Simulation summary

inward migration of atomic nitrogen at the (111) surface of aluminum (N areal density 2.0 nm⁻², initial state: most stable surface site, final state: most stable subsurface site no deeper than 2.15 Å) was studied in BEEF-vdW on rescaled rev-vdW-DF2 geometries (remark: a lower route may have been missed), where its overall electronic energy barrier (w/o ZPVE) equals 1.21 eV.
Zn-doped, O-deficient tetragonal ZrO2 (P42/nmc) with Zn on 3.12% of cation sites and compensating vacancies on 1.56% of O sites (εxx = εyy = -2% referred to the polar phase's (001) plane, this phase's own lowest-energy orientation, one SQS realization, Zr31ZnO63) was studied in HSE06 on r²SCAN+rVV10 geometries (remark: not checked against measurements), where its calculated band gap Eg (counting any defect levels) equals 5.5 eV.
the gas-phase reaction Mg(acac)2(NCMe) → Mg(acac)2 + MeCN (NCMe: acetonitrile, acac: acetylacetonato) was studied in a collision-limit estimate on ωB97M(2)//PBE0-D3(BJ) (remark: not checked against measurements), where its log10(k∞,max/s⁻¹) at 200 °C equals 12.9.
The reaction H* + H* → H2(g) (recombinative desorption) at neighbouring atoms of two dimers in one row (Si-H and Si-H) on H-terminated Si0.5Ge0.5(001)-(2×1) (slab model with a 2.46 nm² lateral cell) was studied in rev-vdW-DF2//r²SCAN+rVV10 (remark: r2SCAN+rVV10 missed its lab check on barriers; one random arrangement of the alloy), where its reaction barrier equals 2.10 eV, its reverse barrier from the adsorbed products equals -0.10 eV and its ΔE‡_overall, largest rise from any state to a subsequent one, desorption step included equals 2.26 eV.